First-principles data

Q: What does r²SCAN give for Ti diffusion along the Σ19 (331)[1-10] symmetric tilt grain boundary in fcc Al (remark: this method missed its lab check)?
A: The solute segregation energy from the preferred site in bulk aluminum (negative for binding) is -0.08 eV.